Simulation summary

| compound | space group | functional | remark | result |
|---|---|---|---|---|
| Sc6RuGa5 | Cmmm | r2SCAN | - | C44 78.6 GPa; C55 79.0 GPa; C66 24.9 GPa |
| AuCu3-type PrSn3 | - | r2SCAN | - | C11 75.6 GPa; C12 52.9 GPa; C44 30.8 GPa |
| WMnNi2 | I4/mmm | r2SCAN | - | C11 275 GPa; C12 193 GPa; C13 169 GPa; C33 376 GPa; C44 154 GPa; C66 156 GPa |
| In3SeF7 | P3m1 | r2SCAN+rVV10 | - | C11 75.8 GPa; C12 26.0 GPa; C13 2.8 GPa; C33 12.1 GPa; C44 1.0 GPa; C14 -0.4 GPa |
| NiInS2 | Cc | r2SCAN | - | C11 107 GPa; C12 45.7 GPa; C13 59.2 GPa; C22 105 GPa; C23 62.6 GPa; C33 87.3 GPa |
| YCr4Al8 | I4/mmm | r2SCAN | - | C11 233 GPa; C12 29.8 GPa; C13 40.9 GPa; C33 189 GPa; C44 88.5 GPa; C66 75.0 GPa |
| La2Pd2Zn15 | R-3m | r2SCAN | - | C11 164 GPa; C12 60.2 GPa; C13 57.9 GPa; C33 146 GPa; C44 37.6 GPa; C14 -1.5 GPa |
| La7Fe4C9 | C2/m | r2SCAN | - | C46 -4.5 GPa |
| NbPd6Au | P4/mmm | r2SCAN | - | C11 248 GPa; C12 168 GPa; C13 155 GPa; C33 248 GPa; C44 87.7 GPa; C66 104 GPa |
| MgInBi2 | P4/mmm | r2SCAN+rVV10 | - | C11 64.2 GPa; C12 40.7 GPa; C13 39.3 GPa; C33 43.5 GPa; C44 11.3 GPa; C66 1.9 GPa |
| SrAl2SiS6 | C2/c | r2SCAN+rVV10 | - | C44 4.0 GPa; C55 24.1 GPa; C66 21.7 GPa; C15 9.6 GPa; C25 8.4 GPa; C35 -3.9 GPa |
| CaAg2(CO3)2 | P-3 | r2SCAN+rVV10 | elastically unstable | C15 -1.3 GPa |